Compound; Space group; System; Theory; Remark; Result
Ba3Ir2Zn7; I4/mmm; -; DFT-r2SCAN; -; "zz component of the Ir electric-field-gradient tensor in its principal axis system 14.6 ×10²¹ V/m²; Ir-site field-gradient asymmetry parameter 0.00; Ir quadrupolar coupling constant C_Q (absolute value) 288 MHz; max. NQR freq. (Ir) 144 MHz"
tetragonal lanthanum cobalt iridium phosphide (La₂Co₃IrP₄); P4̄m2; -; DFT-r2SCAN; -; "Ir quadrupolar coupling constant C_Q (absolute value) 73.7 MHz; max. NQR freq. (Ir) 36.8 MHz"
orthorhombic AlZn₂PdIr₂Zr₃; Amm2; -; DFT-r2SCAN; -; "zz component of the Ir electric-field-gradient tensor in its principal axis system 37.3 ×10²¹ V/m²; Ir-site field-gradient asymmetry parameter 0.15; Ir quadrupolar coupling constant C_Q (absolute value) 736 MHz; max. NQR freq. (Ir) 369 MHz"
monoclinic calcium lutetium niobium oxide (Ca₂LuNbO₆); P2₁/c; -; GW (G0W0@r2SCAN); -; calculated E_g 5.50 eV
Ru2B3; P63/mmc; electrons; r2SCAN + spin-orbit coupling; The undoped crystal's own electrons and holes change the coefficient by 10 μV/K or more up to 10²¹ per cm³ at 300 K, up to 10²¹ at 600 K and up to 10²¹ at 900 K, and the second set's often at heavier doping and lower temperature too. Those values, of which some even have their sign reversed, hang on the overlap, and on giving electrons and holes the same relaxation time. r2SCAN can close a real gap; "Seebeck coefficient S at T = 900 K and doping concentration 1e+18 cm⁻³ 6 μV/K; Seebeck coefficient S at T = 900 K and doping concentration 1e+19 cm⁻³ 6 μV/K; Seebeck coefficient S at T = 900 K and doping concentration 1e+20 cm⁻³ 6 μV/K"
Ba4MgCd; P4/mmm; -; DFT-r2SCAN; -; "density of states at the Fermi energy 0.85 per eV per atom; band value of the electronic specific heat coefficient 12.06 mJ/(mol K²)"
CsH(100) with a NbP(001) overlayer; -; -; r2SCAN+rVV10; this method failed a lab check: work of separation; work of separation (WoS) 0.33 J m⁻²
orthorhombic silver gallate; Pna2₁; point defect V_Ga×, Ga-rich; DFT-r2SCAN; ends as Ag on Ga's site beside a vacancy of Ag; defect formation enthalpy ΔH_f 7.53 eV
Ag2CdSnS4; Pc; Cr on Sn's site; DD-RSH-CAM; -; "(−/0) acceptor level above the valence band 0.88 eV; (−/0) acceptor level below the conduction band 1.19 eV"
Ba4Sr3Ag; P4/mmm; -; DFT-r2SCAN; -; "plasma energy 1.49 eV; rms electron group velocity at E_F 3.00 ×10⁵ m/s; ρ·λ 73.4 ×10⁻¹⁶ Ω m²; min. plasma freq. 0.38 eV; plasma frequency along the direction where it is highest 1.80 eV; product of resistivity and electron mean free path along the most favourable axis 50.2 ×10⁻¹⁶ Ω m²"
CuNiPtS4; Imma; -; r2SCAN + spin-orbit coupling; -; "anisotropy constant K 0.12 MJ/m³; magnetic anisotropy energy (MAE) 0.087 meV per magnetic atom"
melt-quenched amorphous N₅₇.₁₄Si₄₂.₈₆; -; point defect Ni_Si; DFT-HSE06; "this method missed its lab check in oxides; a learned potential made the glass; often inside a band"; SD of vertical charge transition level from E_VBM across defect sites (q: -2 → -3) 0.26 eV